thallous arsenate (space group No. 173) was studied in HSE06, where its calculated direct gap Eg^dir equals 3.58 eV. PbTlSF (space group No. 160) was studied in r²SCAN+rVV10, where its calculated direct gap Eg^dir equals 0.96 eV. BaCu2O4 (space group I41/a) was studied in HSE06, where its calculated direct gap Eg^dir equals 2.26 eV. Within HSE06, Mn3Br8 (space group No. 12) is found to have a calculated direct gap Eg^dir of 1.02 eV. Within HSE06, chalcopyrite NaPN2 is found to have a calculated direct gap Eg^dir of 6.33 eV. As2Te2S (space group No. 166) was studied in vdW-DF-cx, where its calculated direct gap Eg^dir equals 0.45 eV. Within r2SCAN, Na2BiInS4 (space group P2/c) is found to have a calculated direct gap Eg^dir of 1.73 eV. PbBaCl4 (space group No. 26) was studied in HSE06, where its calculated direct gap Eg^dir equals 4.91 eV and its calculated fundamental gap including spin–orbit effects equals 4.16 eV. Pb2ThO4 (space group P4/mmm) was studied in HSE06, where its calculated direct gap Eg^dir equals 3.00 eV, its density equals 7.33 g/cc and its E_hull (compound itself excluded from the hull) equals 37 meV per atom. GaGeSe (space group No. 164) was studied in HSE06, where its calculated direct gap Eg^dir equals 0.99 eV. RbSeO2F (space group Pc) was studied in HSE06, where its calculated direct gap Eg^dir equals 3.81 eV. TlIn(BO3)2 (space group R-3) was studied in HSE06, where its calculated direct gap Eg^dir equals 3.81 eV.